Simulation summary

Within DFT-PBEsol, MgCdNb2S7 in C2 is found to have a theoretical E_gap of 0.3 eV.
Within PET-MAD-S 1.6 (machine-learned potential), TaW2 in No. 227 is found to have a mean atomic volume of 17 Å3/atom.
Within DFT-HSE06, Sc5AgSe8 in F-43m is found to have a cell length a of 11.24 Å, a ρ of 4.505 g/cm3, a mean nearest-neighbour distance of 2.615 Å and an average distance d_avg from Sc to the 4 nearest atoms of 2.665 Å.
Within DFT-HSE06, TiWP2 in No. 164 is found to have an elastic constant C13 of 160.8 GPa, an elastic constant C33 of 419.9 GPa, an elastic constant C44 of 234.4 GPa, a Hill-averaged Poisson ratio of 0.218, an isotropic aggregate VP of 6.833 km s⁻¹ and a polycrystalline shear wave velocity of 4.101 km s⁻¹.